According to r2SCAN+U, indium manganite [P63/mmc] has an electrons per atom (filled shells, Mn 3d) of 4.9, a band centre from the valence band top (filled shells, Mn 3d) of -3.80 eV, an electrons per atom (filled shells, In 5s) of 0.5, a band centre from the valence band top (filled shells, In 5s) of -6.34 eV, an electrons per atom (filled shells, In 5p) of 0.7 and a band centre from the valence band top (filled shells, In 5p) of -4.70 eV.
At the r2SCAN meta-GGA level, NiGaGe [F-43m] shows an electrons per atom (filled shells, Ni 3d) of 8.9, a band centre from the Fermi level (filled shells, Ni 3d) of -2.43 eV, an electrons per atom (filled shells, Ga 4s) of 1.2, a band centre from the Fermi level (filled shells, Ga 4s) of -6.88 eV, an electrons per atom (filled shells, Ga 4p) of 2.1 and a band centre from the Fermi level (filled shells, Ga 4p) of -4.49 eV.
At the r2SCAN+rVV10 level, C14H9BrO3S [P21] shows an electrons per atom (filled shells, C 2p) of 2.7, a band centre from the valence band top (filled shells, C 2p) of -5.38 eV, an electrons per atom (filled shells, H 1s) of 0.7, a band centre from the valence band top (filled shells, H 1s) of -6.36 eV, an electrons per atom (filled shells, O 2p) of 4.4 and a band centre from the valence band top (filled shells, O 2p) of -4.72 eV.
At the r2SCAN meta-GGA level, CaNiIn [C2/m] shows an electrons per atom (filled shells, Ni 3d) of 9.0, a band centre from the Fermi level (filled shells, Ni 3d) of -1.63 eV, an electrons per atom (filled shells, In 5s) of 1.4, a band centre from the Fermi level (filled shells, In 5s) of -5.68 eV, an electrons per atom (filled shells, In 5p) of 2.7 and a band centre from the Fermi level (filled shells, In 5p) of -2.20 eV.